Relaxed structures from a DFT study of Sc(MeCp)3 adsorbed on Al/Sc-terminated Al3Sc(111) precovered with 2.5 CH3CH(CH2)CH3 per nm²

They can include metastable forms and reference structures, such as a clean host or a free molecule. Learned potentials proposed many of the starting structures, and made any amorphous part.

A slab (Al84C38H66Sc29), relaxed in rev-vdW-DF2 with the first 56 atoms held:
217
Lattice="15.3199 0 0 -7.66 13.2674 0 0 0 30" pbc="T T F"
Sc 0 0 6
Al 7.66 0 6
Al 2.736 0.948 6
Al 10.396 0.948 6
Sc 5.471 1.895 6
Al 13.131 1.895 6
Al 0.547 2.843 6
Al 8.207 2.843 6
Al 3.283 3.791 6
Sc 10.943 3.791 6
Al -1.641 4.738 6
Al 6.019 4.738 6
Sc 1.094 5.686 6
Al 8.754 5.686 6
Al -3.83 6.634 6
Al 3.83 6.634 6
Al -1.094 7.581 6
Sc 6.566 7.581 6
Al 1.641 8.529 6
Al 9.301 8.529 6
Sc -3.283 9.477 6
Al 4.377 9.477 6
Al -0.547 10.424 6
Al 7.113 10.424 6
Al -5.471 11.372 6
Sc 2.189 11.372 6
Al -2.736 12.32 6
Al 4.924 12.32 6
Al 6.019 0.316 8.364
Al 13.678 0.316 8.364
Al 1.094 1.264 8.364
Sc 8.754 1.264 8.364
Al 3.83 2.211 8.364
Al 11.49 2.211 8.364
Sc -1.094 3.159 8.364
Al 6.566 3.159 8.364
Al 1.641 4.107 8.364
Al 9.301 4.107 8.364
Sc 4.377 5.054 8.364
Al 12.037 5.054 8.364
Al -0.547 6.002 8.364
Al 7.113 6.002 8.364
Al 2.189 6.95 8.364
Sc 9.848 6.95 8.364
Al -2.736 7.897 8.364
Al 4.924 7.897 8.364
Sc 0 8.845 8.364
Al 7.66 8.845 8.364
Al -4.924 9.793 8.364
Al 2.736 9.793 8.364
Al -2.189 10.74 8.364
Sc 5.471 10.74 8.364
Al 0.547 11.688 8.364
Al 8.207 11.688 8.364
Sc -4.377 12.636 8.364
Al 3.283 12.636 8.364
Al -0.514 1.571 10.73
Sc 2.234 2.514 10.748
Al 4.944 3.474 10.745
Al 12.575 3.461 10.687
Sc 7.68 4.41 10.707
Al 2.705 5.374 10.73
Al 10.402 5.377 10.739
Sc -2.154 6.293 10.743
Al -3.811 11.051 10.736
Al 3.827 11.057 10.726
Sc -1.078 12 10.687
Al -6.039 12.93 10.72
Al 4.345 0.579 10.809
Sc 12.059 0.623 10.781
Al 7.137 1.561 10.792
Al 9.815 2.486 10.758
Al -0.031 4.366 10.823
Al 5.42 6.265 10.819
Al 8.2 7.233 10.752
Al 0.561 7.291 10.768
Al -4.404 8.156 10.807
Sc 3.306 8.223 10.798
Al -1.632 9.152 10.76
Al 6.042 9.159 10.753
Al 1.057 10.073 10.783
Sc 8.792 10.081 10.766
Al 6.526 11.945 10.82
Al 1.642 12.975 10.764
Al 13.167 2.084 13.027
Sc 10.907 3.79 13.017
Sc 5.387 1.882 13.11
Al 0.577 2.755 13.123
Al 3.283 3.987 13.074
Al 6.041 4.646 13.137
Sc 0.999 5.713 13.132
Al 11.486 6.558 13.117
Sc 6.478 7.56 13.113
Al -1.119 7.734 13.129
Sc -3.381 9.469 13.107
Al 4.407 9.689 13.121
Sc 2.161 11.405 13.057
Al -5.459 11.54 13.075
Al -2.719 12.246 13.117
Sc 7.588 13.262 13.111
Al 10.33 0.953 13.221
Al 8.737 5.716 13.21
Al 7.13 10.328 13.158
Al -0.561 10.436 13.242
Al 7.627 0.026 13.271
Al 8.183 2.819 13.3
Al -1.697 4.737 13.344
Al 1.579 8.544 13.281
Al 2.688 0.959 13.394
Al 3.742 6.683 13.403
Al 9.239 8.486 13.376
Al 4.869 12.399 13.44
C 3.772 1.505 15.144
H 4.662 2.192 15.116
H 5.797 7.707 15.143
H 7.193 12.683 15.149
C -0.667 5.076 15.153
H 0.292 5.659 15.21
C 4.89 7.044 15.155
C -5.089 9.022 15.168
H -4.018 9.362 15.191
C 6.082 12.871 15.155
H 13.581 1.763 15.398
H -0.398 4.068 15.522
H 5.255 6.062 15.506
H -5.644 9.915 15.519
H 3.014 2.186 15.584
H -3.096 12.812 15.621
H -2.072 6.629 15.741
H 5.744 11.977 15.72
H 11.288 0.817 15.808
H 12.003 4.426 15.787
H 10.443 6.959 15.816
H 8.003 7.496 15.914
H 3.371 8.445 15.854
C 13.467 0.852 16.026
H -1.796 9.856 16.006
H 2.487 6.079 16.078
H -5.559 12.756 16.107
C 4.092 0.389 16.164
C -1.601 5.734 16.2
C 4.005 7.64 16.279
C 10.12 7.924 16.256
H -1.137 11.447 16.375
H 1.122 11.838 16.421
C 12.057 0.851 16.597
C -2.709 4.776 16.64
H 0.197 1.095 16.729
H 6.044 1.193 16.716
C 8.679 7.765 16.741
C -1.633 10.573 16.831
C -4.827 13.123 16.844
C 3.093 6.56 16.863
H 1.102 9.486 16.916
H 5.472 9.102 16.987
C 14.506 0.969 17.145
H 13.047 3.886 17.125
H -0.034 6.937 17.129
H -3.223 8.267 17.138
C 5.104 0.88 17.202
H 11.875 1.753 17.201
H 8.312 8.708 17.183
H -2.621 10.894 17.192
H 4.242 13.238 17.238
H 3.696 5.771 17.345
C 1.619 12.143 17.341
H 2.349 0.647 17.44
H 11.935 5.26 17.361
C -0.796 6.199 17.416
C -4.279 8.23 17.442
C 4.88 8.257 17.376
H 8.606 6.976 17.505
H -4.585 12.29 17.525
H 2.405 6.974 17.614
H 8.362 0.88 17.742
H 14.506 0.062 17.773
H 4.703 1.746 17.757
H -1.028 1.832 17.796
H 5.583 7.507 17.775
C 0.494 9.451 17.819
H 3.029 10.459 17.76
H 5.344 0.09 17.932
H -0.283 5.342 17.887
H -4.537 9.204 17.891
C -0.824 9.954 17.926
C 9.052 0.092 18.04
C 2.615 11.424 18.04
H -1.442 6.67 18.174
H 10.943 7.462 18.227
H 4.271 8.625 18.218
C 9.932 0.123 19.145
C 0.895 8.96 19.082
C 3.003 12.178 19.183
H 1.858 8.516 19.327
C -1.265 9.696 19.256
H 6.647 1.724 19.476
Sc 0.548 11.453 19.53
H -2.256 9.934 19.637
H 5.065 12.199 19.809
H 10.021 0.929 19.866
C -0.209 9.085 19.969
H 8.24 2.09 20.176
C 4.088 11.816 20.152
H 4.19 10.725 20.26
C 7.255 1.652 20.389
H -2.338 12.703 20.387
C 7.351 0.243 20.888
C -1.367 12.551 20.857
H -0.229 8.757 21.004
H 6.775 2.292 21.148
H 3.906 12.241 21.15
C -0.985 11.434 21.632
C 0.746 12.932 21.631
H -1.586 10.55 21.815
H 9.357 0.136 21.862
C 0.343 11.638 22.066
H 0.934 10.955 22.674

A slab (Al84C20H45Sc28), relaxed in rev-vdW-DF2 with the first 56 atoms held:
177
Lattice="15.3199 0 0 -7.66 13.2674 0 0 0 30" pbc="T T F"
Sc 0 0 6
Al 7.66 0 6
Al 2.736 0.948 6
Al 10.396 0.948 6
Sc 5.471 1.895 6
Al 13.131 1.895 6
Al 0.547 2.843 6
Al 8.207 2.843 6
Al 3.283 3.791 6
Sc 10.943 3.791 6
Al -1.641 4.738 6
Al 6.019 4.738 6
Sc 1.094 5.686 6
Al 8.754 5.686 6
Al -3.83 6.634 6
Al 3.83 6.634 6
Al -1.094 7.581 6
Sc 6.566 7.581 6
Al 1.641 8.529 6
Al 9.301 8.529 6
Sc -3.283 9.477 6
Al 4.377 9.477 6
Al -0.547 10.424 6
Al 7.113 10.424 6
Al -5.471 11.372 6
Sc 2.189 11.372 6
Al -2.736 12.32 6
Al 4.924 12.32 6
Al 6.019 0.316 8.364
Al 13.678 0.316 8.364
Al 1.094 1.264 8.364
Sc 8.754 1.264 8.364
Al 3.83 2.211 8.364
Al 11.49 2.211 8.364
Sc -1.094 3.159 8.364
Al 6.566 3.159 8.364
Al 1.641 4.107 8.364
Al 9.301 4.107 8.364
Sc 4.377 5.054 8.364
Al 12.037 5.054 8.364
Al -0.547 6.002 8.364
Al 7.113 6.002 8.364
Al 2.189 6.95 8.364
Sc 9.848 6.95 8.364
Al -2.736 7.897 8.364
Al 4.924 7.897 8.364
Sc 0 8.845 8.364
Al 7.66 8.845 8.364
Al -4.924 9.793 8.364
Al 2.736 9.793 8.364
Al -2.189 10.74 8.364
Sc 5.471 10.74 8.364
Al 0.547 11.688 8.364
Al 8.207 11.688 8.364
Sc -4.377 12.636 8.364
Al 3.283 12.636 8.364
Al -0.532 1.592 10.741
Al 4.944 3.469 10.735
Al 12.603 3.476 10.737
Sc 7.68 4.415 10.7
Al 2.732 5.356 10.7
Sc -2.171 6.308 10.704
Al 0.555 7.274 10.745
Al -1.649 9.127 10.749
Al -3.808 11.052 10.743
Al 3.809 11.05 10.736
Al -6.039 12.944 10.725
Al 4.336 0.569 10.821
Sc 12.056 0.625 10.772
Al 7.117 1.572 10.757
Sc 2.215 2.518 10.78
Al 9.814 2.482 10.783
Al -0.031 4.379 10.766
Al 10.395 5.377 10.752
Al 5.437 6.264 10.816
Al 8.197 7.236 10.763
Al -4.416 8.158 10.803
Sc 3.321 8.201 10.758
Al 6.043 9.161 10.758
Al 1.061 10.056 10.815
Sc 8.789 10.094 10.769
Al 6.515 11.947 10.818
Sc -1.063 11.974 10.75
Al 1.655 12.965 10.759
Sc 10.915 3.799 13.047
Sc 1.072 5.694 13.025
Sc 15.232 0.017 13.088
Al 7.637 0.144 13.1
Sc 5.384 1.888 13.106
Al 13.136 2.061 13.083
Al 3.325 3.966 13.068
Al 6.052 4.648 13.146
Al 11.503 6.557 13.139
Sc 6.478 7.563 13.13
Al 1.633 8.462 13.127
Sc -3.381 9.455 13.101
Al 4.374 9.664 13.109
Sc 2.09 11.387 13.122
Al -5.47 11.557 13.091
Al -2.729 12.222 13.142
Al 0.502 2.849 13.227
Al 8.744 5.729 13.228
Al -1.106 7.621 13.21
Al 7.109 10.342 13.156
Al 10.344 0.952 13.254
Al 8.188 2.848 13.283
Al -1.645 4.758 13.302
Al 2.659 0.988 13.411
Al 3.772 6.647 13.356
Al 9.228 8.497 13.38
Al -0.616 10.384 13.376
Al 4.854 12.366 13.399
H 14.64 0.099 15.128
C -5.003 8.924 15.149
C 5.929 12.962 15.136
C 3.789 1.36 15.17
H 4.905 1.501 15.167
C 4.819 6.988 15.162
H 5.795 7.544 15.208
H -3.951 9.313 15.165
C 0.371 10.924 15.172
H 1.437 11.28 15.202
H 13.006 0.578 15.469
H 5.066 5.975 15.53
H -0.196 11.812 15.519
H 3.706 0.355 15.63
H 2.91 3.309 15.596
H 10.427 7.913 15.582
H 8.946 10.568 15.58
H 2.135 6.454 15.808
H 3.469 8.582 15.776
H 0.617 8.87 15.833
H -1.837 9.354 15.891
H 6.256 10.954 15.899
H 3.811 11.374 16.036
H 1.19 1.557 16.126
C 9.52 9.803 16.146
C 3.208 2.398 16.158
C 3.915 7.667 16.219
H 7.856 8.394 16.239
C 0.264 9.829 16.262
C 5.902 11.931 16.287
H -4.177 11.21 16.541
H 5.134 3.283 16.689
C 2.778 6.74 16.658
C -1.179 9.642 16.726
C 4.484 11.752 16.822
C 1.959 1.858 16.856
C 8.521 8.946 16.923
H 3.185 5.814 17.098
C -4.865 10.554 17.1
H 7.885 12.443 17.052
C 4.263 2.822 17.184
H 5.525 8.808 17.158
H 2.214 10.216 17.172
H -1.573 10.577 17.159
H 4.076 12.714 17.176
H 2.141 7.227 17.412
C 4.743 8.087 17.439
C 6.848 12.366 17.413
H 2.211 0.974 17.466
H 1.516 2.616 17.519
H 9.052 8.204 17.544
H -1.248 8.853 17.492
C 1.156 10.165 17.462
H 7.897 9.562 17.587
H -4.255 9.845 17.684
H 4.463 11.042 17.662
H 14.213 0.086 17.805
H 4.621 1.949 17.755
H -5.435 11.177 17.807
H 3.852 3.55 17.902
H 5.238 7.21 17.889
H 0.875 11.14 17.894
H 4.108 8.551 18.211
H 1.056 9.404 18.253
H 6.827 11.651 18.251
